DFT results

| Compound | Case | Method | Remark | ΔE relative to AbA BaB stacking [meV per unit cell] |
|---|---|---|---|---|
| WSSe/MoSe2 heterobilayer with AbA CbC stacking (top layer Se-W-S from the bottom up) | stacking written from the bottom layer up, anion sites capitalized, lattice mismatch fully accommodated by strain | RPA@PBEsol on r2SCAN+rVV10 geometries | not checked against measurements; sensitive to the layer spacing, which this method didn't relax | 24.64 |